DFT results

According to r2SCAN+rVV10, BiRbO₂ (Pbcm, No. 57) has a compression modulus of 19 GPa.
At the r2SCAN level, ZnHg₃As₂Br₂ (Pc, No. 7) shows a mass per unit volume of 6.18 g/cm3, a signed distance to the hull of all other phases (positive above) of 19 meV/atom and an E_coh of 1.78 eV per atom.
According to r2SCAN, Al₄NiCaGe₂ (R-3m, No. 166) has a volume of 19 Å3/atom.
At the r2SCAN+rVV10 level, ZnN2O2F4 (Pmmn) shows a volume of 12 Å3/atom.
According to r2SCAN+U, Cr₄CoBeO₈ (F-43m, No. 216) has a mass per unit volume of 4.97 g/cm3 and a signed distance to the hull of all other phases (positive above) of 59 meV/atom.
According to r2SCAN+rVV10, Nb₂TiTe (P4/nmm, No. 129) has a magnetic moment of 0.0 Bohr magnetons per atom.
At the HSE06 with spin-orbit coupling level, InCdMgCuTe₄ (I-4, No. 82) shows a calculated band gap of 1.3 eV.
According to phonons at Γ and the response to a field (r2SCAN), Si₁₉C₄ (P-43n, No. 218) (temperature: 900, bands: hse06, carriers: holes, doping: 19) has a static dielectric constant εs (AMSET input) of 10.6 and a polar phonon effective energy ħω_eff of 80 meV.
According to r2SCAN, from the optical spectrum, Bi₃Ho₈O₈Te (P4/mmm, No. 123) has a free-carrier plasma frequency ωp of 4.24 eV.
At the r2SCAN level, Pd8Zn9 (Immm) shows a G of 56 GPa and a Young's modulus (Y) of 150 GPa.
According to Boltzmann equation in the hybrid HSE06, AlLiSi₇As₂ (P-3m1, No. 164) (remark: without scattering by electrons; metallic, and in good metals electrons carry most of the heat; the lattice part leaves out scattering by electrons, so may be too high) has a lattice thermal conductivity anisotropy κ_max/κ_min at room temperature (HSE06) of 9.3, a HSE06 lattice thermal conductivity along the least conductive direction at room temperature of 3.42 W/m·K and an average κL at room temperature (HSE06, BTE) of 22.24 W/m·K.
At the PBEsol level, Ga₂Zn₂DyLa (P3m1, No. 156) (remark: 4f moments left out) shows a magnetic moment of 0.0 Bohr magnetons per atom.
According to r2SCAN, Bi₄Ba₃O₁₂ (Im-3m, No. 229) has a volume of 16 Å3/atom.
At the r2SCAN0 level, Hf₃Ca₂O₈ (C2/m, No. 12) shows a calculated band gap of 7.0 eV.
At the Boltzmann equation in r2SCAN+U, with Ni's mass set to 24.3 level, NiMgO₂ (P4/mmm, No. 123) (temperature: 300, mass of: Ni, mass: 24.3) (remark: without scattering by spins) shows a lattice thermal conductivity along the b axis at room temperature (BTE, r2SCAN+U) with the atomic mass of one element modified of 73.64 W/m·K and a κL along c at room temperature (r2SCAN+U BTE, modified mass for one element) of 67.94 W/m·K.
At the a sum over the Fermi surface (r2SCAN on LDA's structure, without spin-orbit coupling) level, Hg₂TeF₅ (Cm, No. 8) shows a root mean square Fermi velocity of 8.48 10⁵ m/s, a ρ × λ of 86.1 10⁻¹⁶ Ω m², a resistivity–mean free path product along the most favorable axis of 49.5 10⁻¹⁶ Ω m² and a transport spin polarization (negative if minority spins dominate) of 0.00 %.